Computed values

* C6H8O4 (space group P1): r²SCAN+D3(BJ) (remark: doubtful) directionally averaged hole effective mass (harmonic mean) 4.975 m_e
* tetragonal Zn2InBi2 (space group No. 139): PET-OMAD-S (machine-learned potential) E_form 0.09 eV per atom
* CoPd2Ni6 (space group C2/m): GGA-PBEsol mass density 10.07 g/cm3, average distance from each atom to its closest neighbor 2.460 Å, unit-cell edge length a 10.72 Å, unit-cell edge length b 3.556 Å, lattice parameter c 5.687 Å, lattice parameter β (conventional cell) 108.4 degrees
* NbAl3CN3 (space group P3m1): PET-OMat-S (machine-learned potential) lowest zone-centre optic mode frequency (negative when imaginary) 35.01 cm^-1
* orthorhombic SrY2S3 (space group No. 71): r²SCAN E_form -2.29 eV per atom
* zinc-blende mercury sulfide, -2.4% axial strain in the [111] direction: GGA-PBEsol energy relative to the unstrained structure 2.968 meV atom⁻¹, uniaxial stress (tension positive) -1.544 GPa
* B2 TaMo: GW (G₀W₀@PBEsol) average DOS within approximately ±0.2 eV of the Fermi level 0.687 states/eV per atom, avg. Fermi velocity vF 7.115 10⁵ m/s
* Si2N2O (space group Cmc21), +3.6% shear strain between [100] and [001]: MACE-MPA-0 (machine-learned potential) energy relative to the unstrained structure 3.012 meV atom⁻¹, shear stress τ 2.187 GPa
* cubic TaRu4Au (space group No. 216), at the lattice parameters of TaFe4Au: GGA-PBEsol average DOS within approximately ±0.2 eV of the Fermi level 1.001 states/eV per atom, G_VRH 162.9 GPa, VRH Young's modulus 448.1 GPa, second-order elastic constant C11 794.9 GPa, second-order elastic constant C12 499.1 GPa, second-order elastic constant C44 173.8 GPa
* monoclinic HfPt3Si4 (space group No. 6): PET-OMat-S (machine-learned potential) incompressibility 151 GPa
* chalcopyrite zinc silicon arsenide, under biaxial strain of -3.6% in the (110) plane, other dimensions fixed: evGW0@r²SCAN computed direct gap Eg,dir 1.393 eV [observed: unstrained ZnSiAs2 (chalcopyrite, I-42d): smallest direct gap 2.12 eV (300 K, A transition, pseudodirect material)]
* rhombohedral GeSi8C (space group No. 160): GGA-PBEsol volume per atom 18.3 Å³/atom
* tetragonal Sr3Tl (space group No. 123): r²SCAN+D3(BJ) (remark: doubtful) average DOS within approximately ±0.2 eV of the Fermi level 0.881 states/eV per atom
* orthorhombic FeCo4Pt6Ni (space group No. 25): DFT-LDA average DOS within approximately ±0.4 eV of the Fermi level 1.275 states/eV per atom, spin polarization near the Fermi level -37.61 %, maximum local spin moment 2.741 μB
* KAuSe (space group P4/nmm): GGA-PBEsol E_form -0.47 eV per atom
* MnC18N5H16O4 (space group P-1), +4.5% uniaxial strain along [001]: HSE computed E_gap 2.82 eV